Calculated properties

[PBEsol] alpha-O3Rh2: volume = 10 Å³/atom
[PBE] SSeSn2, 2D sheet, +2.4% uniaxial strain along a shortest lattice vector, other dimensions held (remark: doubtful): ionization energy = 4.4 eV
[PBEsol] Al2TiW (#65): energy of formation = -0.2 eV/atom
[GW (G₀W₀@PBEsol)] AgInO6Si2 (#121), at 12 GPa: theoretical smallest direct gap = 2.909 eV
[PBEsol] MgZn2O3 (P3m1), P3m1 order with 33% unlike pairs: lattice constant a = 3.255 Å, lattice constant c = 15.48 Å, density = 4.747 g/cm³, mean distance to the nearest neighbour = 1.972 Å
[EAM (force field)] L10 CoPt (P4/mmm) (remark: without LO-TO splitting): top optical phonon = 245 cm-1
[GFN1-xTB (tight binding)] CuAu-ordered AlAs2Ga: volume = 23 Å³/atom
[PBEsol] Cu2GaInO4 (#187), +0.75% uniaxial strain along [0001]: theoretical band gap = 0.3 eV
[RPBE] NbO4Ti (#119): density of states within about 0.2 eV of the Fermi level = 0.543 states/eV per atom, spin polarisation near the Fermi level = 69.98 %, largest spin moment on one atom = 0.343 μB
[MS2] Nb3Sn (#221) (remark: doubtful): mean Fermi velocity = 3.030 10⁵ m/s
[PBE] MnFe4Co3 (Cmm2): lattice constant a = 2.810 Å, lattice constant b = 4.035 Å, lattice constant c = 16.09 Å, density = 8.286 g/cm³, mean distance to the nearest neighbour = 2.448 Å, shortest distance from Fe to its first shell of neighbours = 2.447 Å
[r2SCAN] Be2C (#225): bulk modulus = 204 GPa